First-principles data

| Crystal | Case | Method | Remark | Result |
|---|---|---|---|---|
| AsGaIn≡As• centre near the interface of Al2O3 on As-terminated In0.5Ga0.5As(001) | 1.4 Å into the In0.5Ga0.5As from interface 2, the lower As-terminated (001) face of In0.5Ga0.5As against Al2O3, total charge 0, reaction: among the atoms of As• + H2O, a step that breaks O-H and forms As-H | HSE06 | one path at one site in one model; the reactants have a lower arrangement; not checked against measurements | energy difference between final and initial states, E_f − Ei -0.07 eV |
| CH3Br adsorbed on the N termination of epsilon-TaN(10-11) | - | r2SCAN+rVV10//rev-vdW-DF2 | the same calculation in rev-vdW-DF2 missed its lab check | energy of adsorption (negative = exothermic) -1.40 eV; formation energy E_f with respect to gaseous CH4, HBr and H2 -0.55 eV |